Computed values

HSE06 ΔSCF on r2SCAN+rVV10 geometries gives a C atom (in C2H6ClSi; bonded to 3 H and Si; one of 2 alike) of the adsorbed product of the step O-H* + SiMe3Cl → O-SiMe2Cl* + CH4 on a-SiO2 functionalized with OH at 4.1 groups/nm² (θ = 0.69 nm⁻²) (remark: not checked against measurements; one small patch, and a learned potential made the glass; the surface is metastable, as it has a lower form; the product may have lower forms) a C 1s core-electron binding energy shift (ΔCEBE) from the C site with 3 H and one Si as bonded neighbours in an isolated SiMe3Cl molecule of 0.03 eV. transition-state theory on rev-vdW-DF2//r2SCAN+rVV10 predicts that the reaction [C4H9S]* + Ru(EtCp)2 → EtCp* + [C4H9S]Ru(EtCp) (Ru(EtCp)2 = bis(ethylcyclopentadienyl)ruthenium) at a full inhibitor layer of butanethiol (bound by BuSH → C4H9S* + ½ H2; 5.6 per nm²), less one molecule per cell, on bare TiN(100) (1.78 nm² cell, gas at 10 Pa) (remark: not checked against measurements; from a constrained structure, not a true saddle; the reference layer relaxed to a lower form; with estimated vibrations) has a log10(k/s⁻¹) from the adsorbed state at 250 °C of -32.9. r2SCAN-D4/SMD//B3LYP-D4 with no outer waters gives the aqueous equilibrium [SbCl3(H2O)] + Cl⁻ ⇌ [SbCl4(H2O)]⁻ (remark: the same calculation in ωB97M-V/SMD missed its lab check; the method's mean absolute error on like measurements is 8.8 log units) a log10 K_assoc at T = 25 °C of 5.8. ωB97X-D3(BJ) predicts that the homogeneous gas reaction in which MoO2Cl2 and Si2H6 swap ligands to yield MoH(O)2Cl and SiH3SiH2Cl has a distance between the Mo and Cl atoms of the reacting bond in the first reactant of 2.24 angstrom, a Mayer bond order of the first reactant's reacting molybdenum–chlorine bond of 1.00, a Hirshfeld charge of Mo in the first reactant of 0.89 e, a length of the reacting Si–H bond in the second reactant of 1.49 angstrom, a Si–H Mayer bond order in the second reactant (reacting bond) of 0.95 and a partial atomic charge (Hirshfeld) on the reacting silicon of the second reactant of 0.2 e.